Calculated properties

Crystal  Space group  Method  Isochoric specific heat at 298 K [J/(g K)]
LiFe(PO₄)(OH) (lithium iron phosphate hydroxide)  P1̄, no. 2  r2SCAN+U  0.803
Ag₂CdSnSe₂S₂  Fmm2, no. 42  r2SCAN+rVV10  0.282